compound  system  method  remark  defect level (+1/0) measured from the valence band edge of monoclinic HfO₂ [eV]
near-interface V_O–H defect in the m-HfO₂(001)/a-SiO₂ stack  5.9 Å from interface 1, on the monoclinic HfO₂ side  hybrid DFT (HSE06)  one site in one model; a metastable level; this method missed its lab check  5.25